formula & space group & method & largest site-resolved magnetic moment [μB] & saturation magnetization [T] & magnitude of the spin polarisation of the Fermi-level density of states [%] & magnetic energy difference ΔE = E_other − E_FM (lowest-energy other order) [meV per magnetic atom] \\
\hline
Ba4La2Cu4Ta2O17 & P4/mmm & DFT (r2SCAN) & 0.53 & 0.00 & 0.00 & -40 \\